PBEsol on HSE06 geometries predicts that interstitial C (charge -1; spin moment 1 μB; 0.9 Å into the 4H-SiC from the interface; nearest its centre are C at 0.0 Å, C at 1.5 Å and C at 1.6 Å) in a stack of 4H-SiC(1-100)/SiO2 interface structure (remark: atoms' shifts narrowly missed their lab check; one small model of the interface; includes a wider rearrangement of the stack; atoms move off their sites) has an initial-state C 1s binding-energy shift caused by the defect (one atom 3.1 Å from the defect's centre, the lower in value of 2 sorts there) of -0.65 eV and an initial-state C 1s binding-energy shift caused by the defect (one atom 3.1 Å from the defect's centre, the higher in value of 2 sorts there) of -0.38 eV.